Computed values

PuB₁₂ (plutonium dodecaboride) (Fm-3m) | DFT-HSE06 | total magnetic moment per atom: 0.4 μB per atom
Pb5S2I6 (C2/m), sheet, 2 layers | HSE12s | electron effective mass m*: 0.38 m₀
(100) TiSiSb surface (P4/nmm), 10.8 Å film | r2SCAN+D3(BJ)-ATM | density of states within about 0.2 eV of the Fermi energy: 0.583 states/eV per atom
Zr₆IrSn₂ (P-62m), Ga substitutional on Sn, 1 in 6 | SevenNet-0 (machine-learned potential) | substitutional energy: 0.0 eV
(11-20) Cd₄ZnSe₅ surface (R3m), 8.5 Å film | optPBE-vdW | calculated electronic band gap: 1.4 eV
YSc₂Sb₃ (I4/mmm) | OFR2 (remark: doubtful: it includes the strain energy of another functional's geometry) | E_form: -1.1 eV/atom
Pt₂BiTe₃ (P-3m1), neutral Pt-on-Te antisite, 36-atom cell, from the pure elements | DFT-HSE06 (remark: doubtful: it includes the strain energy of another functional's geometry) | defect formation energy: 1.3 eV
(100) Ag₄Al₃ surface (Immm), 7.6 Å film | r2SCAN+SOC | workfunction: 4.3 eV
PdNi₂Sn (P4/mmm), Zn substitutional on Pd, 1 in 8 | PET-OMAD-S (machine-learned potential) | substitutional energy: 0.4 eV
CuGaO2 (Pna21), Pb substituting for Ga, 1 in 8 | DFT (LDA) | cell spin magnetic moment: 0.999 μB | highest spin moment of any atom: 0.267 μB
SiO2 (P6322), Ir substituting for Si, 1 in 12 | vdW-DF-cx | calculated largest Eg near the Fermi energy: 3.136 eV | calculated HOMO-LUMO energy gap ΔEHL: 0.530 eV [expt.: undoped SiO2 (quartz, P3121): band gap 9.0 eV (approximate)]
Ge₁₁Si (R3) | LAK | calculated largest Eg near the Fermi energy: 0.540 eV | calculated HOMO-LUMO energy gap ΔEHL: 0.540 eV
UBi2O6 (P-3m1), (11-20) surface, 7.7 Å film | DFT-r2SCAN | ionization energy: 5.6 eV
LaSc2NO2 (P-3m1), neutral La vacancy, 54-atom cell | DFT (LDA) | density of states within about 0.4 eV of the Fermi energy: 0.240 states/eV per atom
ZrCo₃Ni₃Ge₆ (P31m), neutral Co vacancy, 39-atom cell, from the pure elements | DFT (LDA) (remark: doubtful: it includes the strain energy of another functional's geometry) | defect formation energy: 1.0 eV
CsRbAu₂S₄ (P4/m) | DFT-PBEsol | electron effective mass m*: 0.57 m₀